| formula | symmetry | theory | remark | enthalpy of mixing ΔH_mix from the R-3 end members RhAl3S6 and RhSc3S6 [meV atom⁻¹] |
|---|---|---|---|---|
| RhSc2AlS6 | R-3, No. 148 | DFT-LDA | doubtful: it includes the strain energy of another functional's geometry | 34.03 |